At the r²SCAN level, an In atom (bonded to 6 O; 3.45 Å from the defect) at interstitial H (charge -1; as H on metal; nearest metals Ga at 1.6 Å, Zn at 2.1 Å, Ga at 2.7 Å, Ga at 3.1 Å and Ga at 3.2 Å) in amorphous multicomponent oxide with In, Ga and Zn cations in a mole ratio of 1:2:1 (remark: such values missed their lab check, which had only other elements; a learned potential made the glass; usually not the lowest form at this charge; includes a lasting rearrangement of the glass) shows a C_Q(¹¹⁵In) of 246 MHz and a quadrupole asymmetry parameter η of 0.44.
At the transition-state theory on optB88-vdW//r²SCAN+rVV10 level, bis(ethylcyclopentadienyl)ruthenium adsorbed on a full inhibitor layer of butanethiol (bound by BuSH → C4H9S* + ½ H2; 6.1 per nm²), less one molecule per cell, on clean Cu(111) (A = 1.48 nm², P = 10 Pa) (remark: not checked against measurements; with estimated vibrations) shows a log10 θeq of the intact molecule at 250 °C, neglecting reactions of -5.3.
According to optB88-vdW//r²SCAN+rVV10, the reaction O-H* + Si2Cl6 → O-SiCl3* + SiHCl3 on amorphous SiO₂ surface with an OH density of 4.1 nm⁻² (in-plane cell area 1.45 nm²) (remark: r2SCAN+rVV10 missed its lab check on barriers; a lower path may exist; one patch of a glass that a learned potential made; the slab has a lower form) has an energy barrier with respect to the adsorbed state of 1.74 eV and a transition-state energy referenced to the reactants at infinite separation of 0.72 eV.
At the DD-r²SCAN level, a missing nitrogen atom in orthorhombic Si₂N₂O (space group Cmc2₁) (ground-state structure at each charge state q) (remark: not checked against measurements) shows a ΔV_rel (q = -1, EF = EV) of -0.5 Å^3, a relaxation volume (charge state -1, electron reservoir at the CBM) of -10.6 Å^3, a change in formation energy per unit tensile biaxial strain in the (001) plane for charge state -1 with the Fermi level at the valence band maximum of -146 meV/% and a dE^f/dε under [100] uniaxial tension, charge state -1, EF = EV of -36 meV/%.
According to HSE06 (partly with r²SCAN force constants) + T-matrix and Boltzmann transport, a titanium-for-gallium substitution in rhombohedral ZnInGaO₄ (space group R3m) (ordered cell, defect charge +1, defect density 1e20 cm⁻³, scattering by free carriers not included) (remark: the same calculation in r2SCAN missed its lab check on dopants that give free carriers; the defect's scattering is probably a little low; the real, disordered material conducts heat much less well) has an avg. phonon-defect relaxation rate 1/τ_def (f = 0.5 THz) of 0.0044 ns⁻¹, an avg. phonon-defect relaxation rate 1/τ_def (f = 1 THz) of 0.060 ns⁻¹, an avg. phonon-defect relaxation rate 1/τ_def (f = 1.5 THz) of 0.27 ns⁻¹, an avg. phonon-defect relaxation rate 1/τ_def (f = 2 THz) of 0.85 ns⁻¹, an avg. phonon-defect relaxation rate 1/τ_def (f = 3 THz) of 24 ns⁻¹ and an avg. phonon-defect relaxation rate 1/τ_def (f = 4 THz) of 10 ns⁻¹.
At the rev-vdW-DF2//r²SCAN+rVV10 level, the reaction [CH3S]* + Ru(tmm)(CO)3 → [CH3S]Ru(tmm)(CO)2* + CO (Ru(tmm)(CO)3 = tricarbonyl(trimethylenemethane)ruthenium) at a full inhibitor layer of methanethiol (bound by MeSH → CH3S* + ½ H2; 6.3 per nm²), less one molecule per cell, on bare Ru(0001) (1.57 nm² cell) (remark: not checked against measurements; a spectator ligand has slipped on or left its metal; from a constrained structure, not a true saddle) shows a transition-state energy referenced to the reactants at infinite separation of 0.09 eV and an energy barrier with respect to the adsorbed state of 0.57 eV.
According to r²SCAN+rVV10, adsorbed NH₂ on a bare α-Al₂O₃ (0001) surface (molecular adsorbate, areal density 0.73 nm⁻²) (remark: not checked against measurements) has a binding energy to the surface (negative if bound) of -1.72 eV.
At the ωB97M-V//r²SCAN+rVV10 level, the etch step (*N)2(*NH)SiH + HF(g) + H2O(g) → (*N)2(*NH)SiF + H2(g) + H2O(g) (HF replacing H, with H2O as the proton's relay) on β-Si3N4(0001) with 6.0 Si-H and 6.0 NH per nm² (1.50 nm² cell) (remark: not checked against measurements) shows a combined adsorption energy of the two reactant molecules before reaction (negative = exothermic) of -0.92 eV, a reaction energy at infinite separation of both reactants and products of -1.55 eV, a ΔE_rxn (separated reactants → adsorbed products, before desorption) of -1.94 eV and a desorption energy of the two gaseous products together of 0.38 eV.